Calculated properties

Formula; Symmetry; Case; Method; Remark; Computed largest energy gap near the Fermi level [eV]; Computed electronic gap between occupied and empty levels [eV]
trigonal BiSb5Te9; P3m1, trigonal; Bi-site Sn, 1 in 4; r2SCAN+D3(BJ); -; 0.250; 0.000
FeGa3; P42/mnm; Rh substituting for Fe, 1 in 8; DFT (LDA); doubtful: the moment doesn't fit the electron count, so bands are partly filled on this k-mesh; 0.338; 0.000
Ga2AlSb3; Pmm2; Mg substituting for Ga (site 2 of 3), 6.25% Mg; DFT-HSE06; -; 0.924; 0.000
trigonal WMoS2SeTe; P3m1, trigonal; -; CAM-B3LYP; doubtful; 2.208; 2.208